Calculated properties

Y9In3N2 in No. 164 was studied in DFT (r2SCAN), where its 4d orbital population per Y atom (occupied states) equals 1.9, its occupied Y 4d band center relative to the Fermi level equals -1.94 eV, its 5s orbital population per In atom (occupied states) equals 1.1, its occupied In 5s band center relative to the Fermi level equals -5.93 eV, its 5p orbital population per In atom (occupied states) equals 2.6 and its occupied In 5p band center relative to the Fermi level equals -1.84 eV.
Ba8Pt2AuIn in No. 10 was studied in DFT (r2SCAN), where its 5s orbital population per In atom (occupied states) equals 1.8, its occupied In 5s band center relative to the Fermi level equals -5.14 eV, its 5p orbital population per In atom (occupied states) equals 3.2 and its occupied In 5p band center relative to the Fermi level equals -0.86 eV.
Within r²SCAN+rVV10, AgRh4Te8 in F-43m is found to have a 4d orbital population per Ag atom (occupied states) of 9.8, an occupied Ag 4d band center relative to the Fermi level of -4.94 eV, a 4d orbital population per Rh atom (occupied states) of 8.3, an occupied Rh 4d band center relative to the Fermi level of -2.72 eV, a 5s orbital population per Te atom (occupied states) of 1.8 and an occupied Te 5s band center relative to the Fermi level of -11.56 eV.
Within DFT (r2SCAN), MoO3 in R3c is found to have a 4d orbital population per Mo atom (occupied states) of 3.3, a centre of gravity of the occupied Mo 4d states with respect to the top of the valence band of -4.05 eV, a 2p orbital population per O atom (occupied states) of 4.7 and a centre of gravity of the occupied O 2p states with respect to the top of the valence band of -2.35 eV.
Within r²SCAN+rVV10, K2MgHgI6 in No. 1 is found to have a 3p orbital population per K atom (occupied states) of 6.0, a centre of gravity of the occupied K 3p states with respect to the top of the valence band of -12.84 eV, a 5d orbital population per Hg atom (occupied states) of 10, a centre of gravity of the occupied Hg 5d states with respect to the top of the valence band of -6.04 eV, a 5p orbital population per I atom (occupied states) of 5.6 and a centre of gravity of the occupied I 5p states with respect to the top of the valence band of -1.19 eV.
Within DFT (r2SCAN), Sr3Ga11 in No. 71 is found to have a 4s orbital population per Ga atom (occupied states) of 1.2, an occupied Ga 4s band center relative to the Fermi level of -6.10 eV, a 4p orbital population per Ga atom (occupied states) of 2.2 and an occupied Ga 4p band center relative to the Fermi level of -3.19 eV.
Within r²SCAN+rVV10, C10H16Br2N2Ni in No. 2 is found to have a 2p orbital population per N atom (occupied states) of 3.7, a centre of gravity of the occupied N 2p states with respect to the top of the valence band of -5.58 eV, a 1s orbital population per H atom (occupied states) of 0.7, a centre of gravity of the occupied H 1s states with respect to the top of the valence band of -5.65 eV, a 3d orbital population per Ni atom (occupied states) of 8.4 and a centre of gravity of the occupied Ni 3d states with respect to the top of the valence band of -1.94 eV.
Within DFT (r2SCAN), BaCaZn2Ga2 in P-3m1 is found to have a 5p orbital population per Ba atom (occupied states) of 6.0, an occupied Ba 5p band center relative to the Fermi level of -13.90 eV, a 3d orbital population per Zn atom (occupied states) of 10, an occupied Zn 3d band center relative to the Fermi level of -7.26 eV, a 4s orbital population per Ga atom (occupied states) of 1.6 and an occupied Ga 4s band center relative to the Fermi level of -6.04 eV.